Calculated properties

Calculations on hole carriers in Pt2La2O7 [Fd-3m] with r²SCAN+SOC (remark: The undoped crystal's own electrons and holes change the coefficient by 10 μV/K or more up to 10¹⁹ per cm³ at 900 K, and the second set's often at heavier doping and lower temperature too. Those values, of which some even have their sign reversed, hang on the gap, and on giving electrons and holes the same relaxation time. r2SCAN usually makes a gap too narrow. HSE06 gives these bands a gap of 2.43 eV; The holes are so heavy that they may hop rather than move in bands, which the calculation assumes) yield a Seebeck coefficient at 900 K (doping 1e+18 per cm³) of -339 μV/K, a Seebeck coefficient at 900 K (doping 1e+19 per cm³) of 610 μV/K, a Seebeck coefficient at 900 K (doping 1e+20 per cm³) of 481 μV/K and a Seebeck coefficient at 900 K (doping 1e+21 per cm³) of 282 μV/K.
Calculations on hole carriers in GaMgAgSe3 [Cm] with HSE06+SOC yield a Seebeck coefficient at 900 K (doping 1e+18 per cm³) of 683 μV/K, a Seebeck coefficient at 900 K (doping 1e+19 per cm³) of 486 μV/K, a Seebeck coefficient at 900 K (doping 1e+20 per cm³) of 288 μV/K and a Seebeck coefficient at 900 K (doping 1e+21 per cm³) of 99 μV/K.
With r²SCAN+SOC, we obtain for conduction-band electrons in In2CaBa2As4 [C2/m] (remark: The undoped crystal's own electrons and holes change the coefficient by 10 μV/K or more up to 10¹⁸ per cm³ at 600 K and up to 10¹⁹ at 900 K, and the second set's often at heavier doping and lower temperature too. Those values hang on the gap, and on giving electrons and holes the same relaxation time. r2SCAN usually makes a gap too narrow. HSE06 gives these bands a gap of 0.76 eV) a Seebeck coefficient at 900 K (doping 1e+18 per cm³) of -144 μV/K, a Seebeck coefficient at 900 K (doping 1e+19 per cm³) of -269 μV/K, a Seebeck coefficient at 900 K (doping 1e+20 per cm³) of -200 μV/K and a Seebeck coefficient at 900 K (doping 1e+21 per cm³) of -57 μV/K.
With HSE06+SOC, we obtain for electrons in Rb2Sr(SeO4)2 [R-3m] a Seebeck coefficient at 900 K (doping 1e+18 per cm³) of -545 μV/K, a Seebeck coefficient at 900 K (doping 1e+19 per cm³) of -348 μV/K and a Seebeck coefficient at 900 K (doping 1e+20 per cm³) of -164 μV/K.
Calculations on conduction-band electrons in ilmenite-type TlSbO3 [R-3] with HSE06+SOC yield a Seebeck coefficient at 900 K (doping 1e+18 per cm³) of -746 μV/K, a Seebeck coefficient at 900 K (doping 1e+19 per cm³) of -547 μV/K, a Seebeck coefficient at 900 K (doping 1e+20 per cm³) of -350 μV/K and a Seebeck coefficient at 900 K (doping 1e+21 per cm³) of -162 μV/K.
Calculations on electrons in LiInRh4O8 [F-43m] with HSE06+SOC yield a Seebeck coefficient at 900 K (doping 1e+18 per cm³) of -656 μV/K, a Seebeck coefficient at 900 K (doping 1e+19 per cm³) of -458 μV/K, a Seebeck coefficient at 900 K (doping 1e+20 per cm³) of -264 μV/K and a Seebeck coefficient at 900 K (doping 1e+21 per cm³) of -100 μV/K.
Calculations on holes in Sr2MgBiSb [Cmc21] with HSE06+SOC yield a Seebeck coefficient at 900 K (doping 1e+18 per cm³) of 507 μV/K, a Seebeck coefficient at 900 K (doping 1e+19 per cm³) of 409 μV/K, a Seebeck coefficient at 900 K (doping 1e+20 per cm³) of 218 μV/K and a Seebeck coefficient at 900 K (doping 1e+21 per cm³) of 61 μV/K.
With HSE06+SOC, we obtain for electrons in KSbO2 [C2/c] a Seebeck coefficient at 900 K (doping 1e+18 per cm³) of -578 μV/K, a Seebeck coefficient at 900 K (doping 1e+19 per cm³) of -381 μV/K and a Seebeck coefficient at 900 K (doping 1e+20 per cm³) of -192 μV/K.
With HSE06+SOC, we obtain for conduction-band electrons in Bi2SrB4O10 [P-1] (remark: The electrons are so heavy that they may hop rather than move in bands, which the calculation assumes) a Seebeck coefficient at 900 K (doping 1e+18 per cm³) of -748 μV/K, a Seebeck coefficient at 900 K (doping 1e+19 per cm³) of -549 μV/K, a Seebeck coefficient at 900 K (doping 1e+20 per cm³) of -350 μV/K and a Seebeck coefficient at 900 K (doping 1e+21 per cm³) of -148 μV/K.
Calculations on conduction-band electrons in BiAs2S4 [P1] with HSE06+SOC yield a Seebeck coefficient at 900 K (doping 1e+18 per cm³) of -672 μV/K, a Seebeck coefficient at 900 K (doping 1e+19 per cm³) of -478 μV/K, a Seebeck coefficient at 900 K (doping 1e+20 per cm³) of -282 μV/K and a Seebeck coefficient at 900 K (doping 1e+21 per cm³) of -99 μV/K.
With HSE06+SOC, we obtain for conduction-band electrons in AgBSe2 [P-1] a Seebeck coefficient at 900 K (doping 1e+18 per cm³) of -583 μV/K, a Seebeck coefficient at 900 K (doping 1e+19 per cm³) of -386 μV/K, a Seebeck coefficient at 900 K (doping 1e+20 per cm³) of -202 μV/K and a Seebeck coefficient at 900 K (doping 1e+21 per cm³) of -61 μV/K.
Calculations on electrons in HgF2 [Fm-3m] with HSE06+SOC yield a Seebeck coefficient at 900 K (doping 1e+18 per cm³) of -501 μV/K, a Seebeck coefficient at 900 K (doping 1e+19 per cm³) of -305 μV/K and a Seebeck coefficient at 900 K (doping 1e+20 per cm³) of -130 μV/K.
Calculations on hole carriers in Be2TlF5 [C2/c] with HSE06+SOC yield a Seebeck coefficient at 900 K (doping 1e+18 per cm³) of 843 μV/K, a Seebeck coefficient at 900 K (doping 1e+19 per cm³) of 644 μV/K, a Seebeck coefficient at 900 K (doping 1e+20 per cm³) of 446 μV/K and a Seebeck coefficient at 900 K (doping 1e+21 per cm³) of 245 μV/K.
With r²SCAN+SOC, we obtain for hole carriers in ordered Cd0.25Zn0.75Te [P-43m] a Seebeck coefficient at 900 K (doping 1e+18 per cm³) of 618 μV/K, a Seebeck coefficient at 900 K (doping 1e+19 per cm³) of 421 μV/K, a Seebeck coefficient at 900 K (doping 1e+20 per cm³) of 231 μV/K and a Seebeck coefficient at 900 K (doping 1e+21 per cm³) of 91 μV/K.
With r²SCAN+SOC, we obtain for hole carriers in barium zirconate [Imma] a Seebeck coefficient at 900 K (doping 1e+18 per cm³) of 855 μV/K, a Seebeck coefficient at 900 K (doping 1e+19 per cm³) of 656 μV/K, a Seebeck coefficient at 900 K (doping 1e+20 per cm³) of 458 μV/K and a Seebeck coefficient at 900 K (doping 1e+21 per cm³) of 260 μV/K.
With r²SCAN+SOC, we obtain for conduction-band electrons in lithium barium phosphate [P31c] a Seebeck coefficient at 900 K (doping 1e+18 per cm³) of -567 μV/K, a Seebeck coefficient at 900 K (doping 1e+19 per cm³) of -370 μV/K and a Seebeck coefficient at 900 K (doping 1e+20 per cm³) of -183 μV/K.
With r²SCAN+SOC, we obtain for hole carriers in GaSiO3 [P-31m] a Seebeck coefficient at 900 K (doping 1e+18 per cm³) of 654 μV/K, a Seebeck coefficient at 900 K (doping 1e+19 per cm³) of 457 μV/K, a Seebeck coefficient at 900 K (doping 1e+20 per cm³) of 269 μV/K and a Seebeck coefficient at 900 K (doping 1e+21 per cm³) of 135 μV/K.
With r²SCAN+SOC, we obtain for conduction-band electrons in PbHgNa2 [F-43m] (remark: The undoped crystal's own electrons and holes change the coefficient by 10 μV/K or more up to 10²⁰ per cm³ at 300 K, up to 10²¹ at 600 K and up to 10²¹ at 900 K, and the second set's often at heavier doping and lower temperature too. Those values hang on the overlap, and on giving electrons and holes the same relaxation time. r2SCAN can close a real gap. HSE06 gives these bands no gap) a Seebeck coefficient at 900 K (doping 1e+18 per cm³) of -47 μV/K, a Seebeck coefficient at 900 K (doping 1e+19 per cm³) of -48 μV/K, a Seebeck coefficient at 900 K (doping 1e+20 per cm³) of -51 μV/K and a Seebeck coefficient at 900 K (doping 1e+21 per cm³) of -67 μV/K.
Calculations on hole carriers in PdGeS [Pca21] with r²SCAN+SOC (remark: The undoped crystal's own electrons and holes change the coefficient by 10 μV/K or more up to 10¹⁸ per cm³ at 300 K, up to 10¹⁹ at 600 K and up to 10²⁰ at 900 K, and the second set's often at heavier doping and lower temperature too. Those values, of which some even have their sign reversed, hang on the gap, and on giving electrons and holes the same relaxation time. r2SCAN usually makes a gap too narrow. HSE06 gives these bands a gap of 0.46 eV) yield a Seebeck coefficient at 900 K (doping 1e+18 per cm³) of -87 μV/K, a Seebeck coefficient at 900 K (doping 1e+19 per cm³) of -30 μV/K, a Seebeck coefficient at 900 K (doping 1e+20 per cm³) of 241 μV/K and a Seebeck coefficient at 900 K (doping 1e+21 per cm³) of 147 μV/K.
Calculations on conduction-band electrons in Ga4BaO7 [P63/m] with HSE06+SOC yield a Seebeck coefficient at 900 K (doping 1e+18 per cm³) of -493 μV/K, a Seebeck coefficient at 900 K (doping 1e+19 per cm³) of -298 μV/K and a Seebeck coefficient at 900 K (doping 1e+20 per cm³) of -125 μV/K.
Calculations on hole carriers in VAg5O4F2 [Amm2] with r²SCAN+SOC (remark: The undoped crystal's own electrons and holes change the coefficient by 10 μV/K or more up to 10¹⁹ per cm³ at 900 K, and the second set's often at heavier doping and lower temperature too. Those values hang on the gap, and on giving electrons and holes the same relaxation time. r2SCAN usually makes a gap too narrow. HSE06 gives these bands a gap of 1.97 eV) yield a Seebeck coefficient at 900 K (doping 1e+18 per cm³) of 127 μV/K, a Seebeck coefficient at 900 K (doping 1e+19 per cm³) of 553 μV/K, a Seebeck coefficient at 900 K (doping 1e+20 per cm³) of 378 μV/K and a Seebeck coefficient at 900 K (doping 1e+21 per cm³) of 180 μV/K.
Calculations on conduction-band electrons in Cu2B2Se3S [C2] with r²SCAN+SOC yield a Seebeck coefficient at 900 K (doping 1e+18 per cm³) of -609 μV/K, a Seebeck coefficient at 900 K (doping 1e+19 per cm³) of -413 μV/K, a Seebeck coefficient at 900 K (doping 1e+20 per cm³) of -235 μV/K and a Seebeck coefficient at 900 K (doping 1e+21 per cm³) of -102 μV/K.
With r²SCAN+SOC, we obtain for conduction-band electrons in barium magnesium carbonate [R-3c] a Seebeck coefficient at 900 K (doping 1e+18 per cm³) of -678 μV/K, a Seebeck coefficient at 900 K (doping 1e+19 per cm³) of -480 μV/K, a Seebeck coefficient at 900 K (doping 1e+20 per cm³) of -287 μV/K and a Seebeck coefficient at 900 K (doping 1e+21 per cm³) of -119 μV/K.
Calculations on hole carriers in Bi2Ba3O6 [I4/mmm] with r²SCAN+SOC (remark: The undoped crystal's own electrons and holes change the coefficient by 10 μV/K or more up to 10¹⁸ per cm³ at 600 K and up to 10¹⁹ at 900 K, and the second set's often at heavier doping and lower temperature too. Those values hang on the gap, and on giving electrons and holes the same relaxation time. r2SCAN usually makes a gap too narrow. HSE06 gives these bands a gap of 1.01 eV) yield a Seebeck coefficient at 900 K (doping 1e+18 per cm³) of 221 μV/K, a Seebeck coefficient at 900 K (doping 1e+19 per cm³) of 310 μV/K and a Seebeck coefficient at 900 K (doping 1e+20 per cm³) of 144 μV/K.